LAK run on scandium aluminate [R3], R3 ordered phase, 62% dissimilar pairs (remark: doubtful: it includes the strain energy of another functional's geometry) finished: energy relative to the R32 order with 75% unlike pairs = 1.902 meV/atom